{"formula": "SiClI3 adsorbed on Co/Si-terminated CoSi2(110)", "xc": "rev-vdW-DF2", "shortest I–Co bond length between adsorbate and surface [Å]": 2.66, "intramolecular Cl–Si bond length of the adsorbed species [Å]": 2.06, "longest Si–I bond in the adsorbed species [Å]": 2.53}